Simulation summary

* thermal ALD of CoSi2 on Si-terminated CoSi2(111) using CoCl2(TMEDA) followed by Si3H8, doses: 10 Pa for 2 s then 100 Pa for 10 s, with 5 s purges, tmeda: tetramethylethylenediamine: a mean-field microkinetic model on optB88-vdW//rev-vdW-DF2 (worse than guessing on published processes) (remark: this model missed its lab check; growth from the precursor alone may be false; the precursor already loosens a ligand as it lands; the model has no sink for the precursor's carbon, so any that stays limits growth; some by-products' volatility is assumed; saturation is unsure, as dense layers rebuild the surface; self-limited growth; the amount may depend on the film's assumed reach) net growth per cycle (GPC) of Co at 200 °C 9.8 atoms/nm², net growth per cycle (GPC) of Si at 200 °C 20 atoms/nm², net growth per cycle (GPC) of Co at 300 °C 14 atoms/nm², net growth per cycle (GPC) of Si at 300 °C 29 atoms/nm², net growth per cycle (GPC) of Co at 400 °C 20 atoms/nm², net growth per cycle (GPC) of Si at 400 °C 41 atoms/nm²
* thermal ALD of CoSi on Co/Si-terminated CoSi(100) from Co(acac)2, then Si2Cl6, then H2, doses: 10 Pa for 2 s then 100 Pa for 10 s then 100 Pa for 10 s, with 5 s purges, acac: acetylacetonate: a mean-field microkinetic model on rev-vdW-DF2 (worse than guessing on published processes) (remark: this model missed its lab check; growth from the precursor alone may be false; the model has no sink for the precursor's carbon, so any that stays limits growth; some by-products' volatility is assumed; no growth of CoSi, with solid SiO2 favoured; that may be false, as this functional puts deposition too far uphill; not yet steady) net growth per cycle (GPC) of Co at 100 °C 0.011 atoms/nm², net growth per cycle (GPC) of Si at 100 °C 0.011 atoms/nm²